Simulation summary

[rigid-ion Morse (force field)] SnGe2SiO8 (space group No. 65), -0.5% uniaxial strain along [100]: E_strained − E_unstrained = 0.331 meV per atom, uniaxial normal stress (compression negative) = -2.185 GPa
[PET-MAD-S 1.6 (machine-learned potential)] wurtzite ZnSe (space group No. 186), +3% biaxial strain in the (0001) plane: E_strained − E_unstrained = 15.06 meV per atom, ⟨σ∥⟩ (tension positive) = 3.410 GPa
[PET-MAD-S 1.6 (machine-learned potential)] Hf3ZrO8 (space group I-42m), +3% uniaxial strain along [001], other dimensions held: E_strained − E_unstrained = 9.104 meV per atom, uniaxial normal stress (compression negative) = 8.092 GPa
[r²SCAN] GeSiO4 (space group No. 82), +2.25% biaxial strain in the (001) plane, other dimensions held: E_strained − E_unstrained = 1.308 meV per atom, ⟨σ∥⟩ (tension positive) = 1.149 GPa
[revTPSS] InGaNAs (space group P3m1), +2.4% uniaxial strain along [1-100] (remark: doubtful: it includes the strain energy of another functional's geometry): E_strained − E_unstrained = 2.190 meV per atom
[PET-MAD-S 1.6 (machine-learned potential)] 4H-Ge (space group P63/mmc), +1.8% shear strain between [1-100] and [11-20]: E_strained − E_unstrained = 0.775 meV per atom, shear component of the stress tensor = 0.633 GPa
[GGA-PBE] WS2, isolated sheet, +1.2% biaxial strain in its plane: E_strained − E_unstrained = 4.556 meV per atom, mean in-plane stress (σxx + σyy)/2 (negative in compression) = 2.023 N/m
[GFN1-xTB (tight binding)] LiAg3Cl4 (space group P-43m), -3% biaxial strain in the (001) plane, other dimensions held: E_strained − E_unstrained = 11.52 meV per atom, ⟨σ∥⟩ (tension positive) = -2.680 GPa